According to rev-vdW-DF2, Rh(acac)3 adsorbed on Rh(111) precovered with 3.8 NH per nm² (1.57 nm² cell, acac: acetylacetonate) has a nearest-neighbour C_ads–Rh_surf distance of 2.15 Å, a nearest-neighbour O_ads–Rh_surf distance of 2.04 Å, a maximum C–C bond distance in the adsorbate of 1.52 Å, a largest Rh-O bond length inside the adsorbate of 2.07 Å and a largest C-O bond length inside the adsorbate of 1.41 Å.